DFT results

hybrid DFT (HSE06) run on Ag5PdAl9 in R3 finished: average DOS within approximately ±0.4 eV of the Fermi level = 0.235 states/eV per atom, excess enthalpy over a mechanical mixture of P-3m1 Ag2Al3 and P-3m1 Pd2Al3 = -14.25 meV atom⁻¹
AM05 run on Se4SiSn2 in Cm finished: hole effective mass mh* harmonically averaged over directions = 0.245 m_0
DFT (r2SCAN) run on Fe5O8(1 1 0) slab in C2/m, 9.5 Å film finished: average DOS within approximately ±0.2 eV of the Fermi level = 0.222 states/eV per atom, spin polarization near the Fermi level = -99.97 %, largest local spin magnetic moment μ_spin = 3.986 Bohr magnetons
DFT (LDA) run on ordered Ga0.4Al0.6N(0 0 1) slab in I4/mmm, 10.3 Å film finished: EA = 2.5 eV